Simulation summary

- bare Pt(111), C atom (in CO; bonded to O, and to 3 Pt of the surface) of the adsorbed product of the step Mo(CO)6 → Mo(CO)5* + CO*, coverage 0.94 per nm²: RPBE ΔSCF on r2SCAN+rVV10 geometries (remark: not checked against measurements; the program warned about the relaxation's electronic state; the product may have lower forms) chemical shift ΔE_b of the C 1s photoelectron line after adding the work function of the surface without adsorbates, taking C attached to O and Mo in gas-phase Mo hexacarbonyl as zero -1.85 eV
- near-interface C dangling bond with three Si neighbours in SiO₂ on the polar 4H-SiC surfaces, 0.8 Å into the 4H-SiC from interface 2, the C face, (000-1), of 4H-SiC against SiO2, total charge 0, reaction: C-H → bare C + H in a nearby bond: HSE06 + transition-state theory with a kT/h prefactor (remark: one path at one site in one model; this method missed its lab check) lg(k_f/s⁻¹), ZPE-corrected, at 125 °C -30.9, lg(k_f/s⁻¹), ZPE-corrected, at 400 °C -12.8, log10 k_r (s⁻¹, ZPE-corrected, T = 125 °C) 10.5, log10 k_r (s⁻¹, ZPE-corrected, T = 400 °C) 11.7
- w-aluminum nitride, O–H complex (O_N–Hᵢ), charge 0, atom: Al with 1 H at 1.69 Å, 3 N at 1.89 to 1.94 Å and 1 O at 2.02 Å, 1.7 Å from the defect: HSE06 ΔSCF on r2SCAN geometries (remark: such values missed their lab check, which had only other elements) Al 2p core-level shift relative to the perfect crystal 0.44 eV
- rhodium metal (No. 225), O adatom on the (111) surface, stepped (332) slab, no reconstruction, step type: B (close-packed, triangular microfacet), terrace width: 12.3 Å, coverage: 1 O per 8.0 Å of step, site: step, bonded neighbors: 2 edge Rh: DFT (PBEsol) (remark: not checked against measurements) ΔE vs. lowest-energy terrace site -0.18 eV
- amorphous Si2N2O, reaction Si-O + HBr → Si-Br + H-O of one molecule with one Si-O bond, at one 1.63 Å bond picked for a low transition state and for a low product, with the attacked Si bonded to 3 O and 1 N, and the leaving O to 2 Si at an angle of 120° to the bond, with the molecule beside it, before it reacts: r2SCAN+rVV10 (remark: a learned potential made the glass) r(Si_attacked–O_leaving) 1.63 Å, interatomic distance from the attacked Si center to the Br of the reacting molecule 3.24 Å, Br(molecule)–H(transferred) distance 1.43 Å, d(O_leaving–H_transferred) 2.71 Å
- α-quartz silicon dioxide (No. 154), Nb incorporated on the Si sublattice, net spin moment: 2 μB for charge -1, 1 μB for charge -2: HSE06 hybrid DFT (remark: a lower electronic state was found; one vibration describes it poorly; from an extrapolated curve; such barriers missed their lab check, and real ones can be far lower) Marcus activation energy for electron capture by the defect in charge state -1 0.57 eV, Marcus barrier for valence-band hole capture by the -2 charge state 1.19 eV
- amorphous InGaZnO₄ cooled from the melt at 3 K/ps, In atom (bonded to 5 O; 3.74 Å from the defect) at an O vacancy holding one H (charge +1; as H on metal; the missing O was bonded to 3 Ga; nearest metals Ga at 1.6 Å, Ga at 2.1 Å, Ga at 2.7 Å, Ga at 2.8 Å and In at 3.3 Å): r2SCAN meta-GGA (remark: not checked against measurements; a learned potential made the glass; includes a lasting rearrangement of the glass; without the cell's charged background, about 0.2 eV higher per unit of positive charge; with the core hole its sign may differ) initial-state ΔBE(In 1s) vs. the In mean in the defect-free film 0.22 eV, defect-induced initial-state shift in the In 1s binding energy of the same atom -0.28 eV
- interstitial H in amorphous Ga-Zn oxide (Ga:Zn = 1:5), 150-atom sample no. 6: HSE06 + transition-state theory with r2SCAN prefactors (remark: a learned potential made the glass; the activation energy is too high, to judge by measurements) log10(D [cm²/s]) (q = +1, T = 100 °C) -20.3, log10(D [cm²/s]) (q = +1, T = 200 °C) -16.4, log10(D [cm²/s]) (q = +1, T = 300 °C) -13.8, log10(D [cm²/s]) (q = +1, T = 400 °C) -12.0
- amorphous In-Ga-Zn oxide (In:Ga:Zn = 4:1:1), O atom (bonded to 2 In and 1 Zn; 3.98 Å from the defect) at an O vacancy holding one H (charge +1; as H on metal; the missing O was bonded to 4 In; nearest metals In at 2.0 Å, In at 2.3 Å, In at 2.6 Å, In at 2.6 Å and In at 3.5 Å): r2SCAN meta-GGA (remark: such values missed their lab check; a learned potential made the glass) ¹⁷O C_Q 5.76 MHz, asymmetry η_Q of the quadrupole coupling tensor 0.34
- wurtzite-type GaN with calcium substituted on 8.33% and tin on 8.33% of the cation sites, fully relaxed, single Ga₄₀Ca₄Sn₄N₄₈ SQS: r2SCAN+rVV10 (remark: this method missed its lab check) ε_∞ perpendicular to c 5.71, electronic contribution-only relative permittivity ε_∞,33, 3 ∥ c 5.87
- gas-phase reaction PH2(iBu) → PH2 + iBu: CCSD(T)//PBE0-D3(BJ) bond-breaking enthalpy at 298 K 289.7 kJ/mol
- ruthenium metal (No. 194), under uniaxial tension along [0001], all other stress components relaxed: r2SCAN meta-GGA (remark: past the first instability in r2SCAN) relative change in volume ΔV/V_0 under 7.5% tensile strain 4.6 %, relative change in volume ΔV/V_0 under 10% tensile strain 6.3 %, relative change in volume ΔV/V_0 under 12.5% tensile strain 8.1 %, relative change in volume ΔV/V_0 under 15% tensile strain 9.6 %, relative change in volume ΔV/V_0 under 17.5% tensile strain 11.0 %, relative change in volume ΔV/V_0 under 20% tensile strain 12.4 %
- aqueous In(OH)₂(H₂O)-OIn(OH)₂(H₂O) + F⁻ reaction (In–O cleavage, In₂O₃ cluster model), 3 additional explicit water molecules, 1 M etchant, pathway in which the metal first binds the incoming group: ωB97M-V/C-PCM//B3LYP-D4 (remark: this method missed its lab check; includes the metal's uptake of water; the metal may hold too few waters; forms with a further bridge, which can be much lower, were left out) ΔG_RC relative to isolated reactants (T = 25 °C) -41.7 kJ/mol, relative Gibbs energy of TS1 (In-F formation, 25 °C, separated reactants taken as zero) -18.2 kJ/mol, free energy at 25 °C of the intermediate with the bond unbroken and a new non-aqua ligand on the metal centre, relative to the isolated reactants -62.5 kJ/mol, ΔG‡(TS2) with respect to the separated reactants for In–O bond scission at 25 °C -35.0 kJ/mol, product-complex free energy at 25 °C, referenced to the free reactants -39.5 kJ/mol
- aqueous-phase deprotonation step [Hf(H₃SiO₄)(OH)₃(H₂O)₂] → [Hf(H₃SiO₄)(OH)₄(H₂O)]⁻ + H⁺, ligand, in any protonation state: silicate: ωB97M-V/SMD//B3LYP-D4 with no outer waters and a literature proton hydration energy (remark: this method missed its lab check; the method's mean absolute error on like measurements is 4.1 log units) −log K_a at 25 °C 5.6, standard Gibbs free energy of reaction at 25 °C 32.1 kJ/mol
- the aqueous equilibrium [Ta(SO4)(OH)3(H2O)2] + HSO4⁻ + H⁺ ⇌ [Ta(SO4)2(OH)(H2O)3] + H2O, ligand, in any protonation state: sulfate: ωB97M-V/SMD//B3LYP-D4 with no outer waters and a literature proton hydration energy (remark: not checked against measurements, and ωB97M-V/SMD's mean absolute error on binding constants is 8.1 log units) log K at 25 °C -10.4, standard Gibbs free energy of reaction at 25 °C 59.2 kJ/mol
- Ta2N (P-31m), Mn migration by the interstitial mechanism: RPBE on r2SCAN geometries (remark: not checked against measurements) migration barrier within the (001) plane 0.97 eV, activation energy for migration in three dimensions 1.25 eV, solution energy at the highest saddle point, relative to bulk Mn 6.14 eV, energy of the true interstitial relative to the lowest-energy configuration, in which it occupies a host site 0.00 eV, migration barrier for purely interstitial diffusion, without occupying a host lattice site 0.97 eV
- amorphous oxide with a metal composition of In:Ga:Zn = 4:2:3, O atom (bonded to 2 In and 2 Zn; 2.80 Å from the defect) at an O vacancy (charge +2; the missing O was bonded to 2 In, 1 Ga and 1 Zn; nearest metals Ga at 2.0 Å, In at 2.1 Å, In at 2.5 Å, Zn at 2.6 Å and Zn at 3.2 Å): HSE06 on r2SCAN geometries (remark: such values missed their lab check; a learned potential made the glass) ¹⁷O C_Q 3.35 MHz
- loss of one H atom from adsorbed CH₂CCH to the Mo(111) surface, leaving CHCCH* and H*: rev-vdW-DF2 TS C···H distance (bond cleavage) 1.54 Å, TS imaginary mode frequency with a frozen slab (absolute value) 918 cm^-1, q_Bader(ads) at the TS -1.75 e, ZPVE correction to the forward barrier height -0.14 eV
- the reaction SiClI2* → SiI2* + Cl* on Co/Si-terminated CoSi(100): r2SCAN+rVV10//rev-vdW-DF2 (remark: the same calculation in rev-vdW-DF2 missed its lab check; the slab's lower magnetic state isn't used) activation barrier relative to the adsorbed reactant 0.38 eV
- the reaction Si3H8* + Cl* → SiH3SiH2SiH2* + HCl* on Si-terminated C54-TiSi2(111) precovered with 10.3 Cl per nm², 1.36 nm² cell: rev-vdW-DF2 (remark: the layer has a lower arrangement that the search missed; the barrier may be too high, as the path starts above the reactants' lowest state; the surface itself rearranges; may include a further rebuilding of the surface) TS Si···H distance (bond cleavage) 1.84 Å, H···Cl distance in the TS geometry (bond making) 1.53 Å, TS imaginary mode frequency with a frozen slab (absolute value) 629 cm^-1, q_Bader(ads) at the TS -0.26 e, ZPVE correction to the forward barrier height -0.09 eV
- tetragonal (P42/nmc) HfO2 with Ca on 3.12% of the cation sites and compensating vacancies on 1.56% of the O sites, clamped to the polar phase's (111) plane at -1% biaxial strain, in its own lowest orientation, one quasi-random Hf31CaO63 cell: r2SCAN+rVV10 (remark: the tetragonal cell is distorted, and is tetragonal only on average) density 10.331 g cm⁻³, effective polar phonon frequency ω_eff 239 cm^-1
- pristine β-Si₃N₄(0001), F atom (in F4W; bonded to W; one of 3 alike) of reacted WF6 (split into F4W (on N and Si) and 2 × F (on Si)), surface coverage 0.67 nm⁻²: PBEsol ΔSCF on r2SCAN+rVV10 geometries (remark: not checked against measurements; the surface is metastable, as it has a lower form; other products may be lower; less sure, as electrons probably drifted into a level that the hole pulls down) F 1s XPS chemical shift referenced to the F atom bonded to W in the free WF₆ molecule -1.14 eV
- free-standing (110) slab of polar orthorhombic (Pca21) HfO₂ with 8 cation layers, polar axis ∥ c, double-sided NH₃ adsorption at 3 per 36 Å² per face: r2SCAN+rVV10 (remark: not checked against measurements; some molecules are loosely bound and turn easily; sensitive to the arrangement of H; the k-mesh can miss a band edge) E_vac − E_VBM averaged over both surfaces 5.23 eV, EA (average of both surfaces) 0.82 eV, calculated energy gap (counting any surface states) 4.41 eV
- alpha-germanium, Sn–H complex (Sn_Ge–Hᵢ), spin state with total moment 0 μB for defect charge +1 and 1 μB for defect charge 0, metastable form of the defect at charge +1: HISS (remark: one charge is never the lowest (negative U); the pair isn't bound at some charges; one charge would lose its carrier to a band; from an extrapolated curve; such barriers missed their lab check, and real ones can be far lower) electron capture barrier E_b (classical, CCD, initial charge state q = +1) 1.70 eV